## HfSiO4 (I41/amd), vacancy of Hf next to interstitial H, charge 0, spin 1/2, about C1 symmetry, nucleus: Hf with 8 O at 1.99 to 2.40 Å, 2.4 Å from the atom with the most spin
HSE06 results
remark: this charge is never the stable one
N↑ − N↓ in the atom's Voronoi cell: -0.008 electrons
site-projected net spin of p character (PAW sphere): -0.001 electrons
d-orbital spin population in the atom's PAW sphere: -0.007 electrons

## p(2×2) asymmetric-dimer reconstruction of clean Si(100), C atom (bonded to 3 H and N; one of 6 alike) of intact adsorbed ZrCp(NMe2)3, adsorbed at an areal density of 0.85/nm²
HSE06 ΔSCF on r2SCAN+rVV10 geometries results
remark: its lab check passed, but had no case like this; partly dissociated, with a bond stretched by over 18%
C 1s XPS peak position on a binding-energy scale zeroed at the adsorbate-free surface's vacuum level and calibrated with one measured line: 291.26 eV